DFT results

formula  space group  case  functional  remark  lowest direct exciton binding energy [eV]  n(589 nm) with excitonic effects
BaLa2SnO6  R3, rhombohedral  with the lattice vectors of SrLa2SnO6  HSE06+BSE  doubtful  0.515  2.085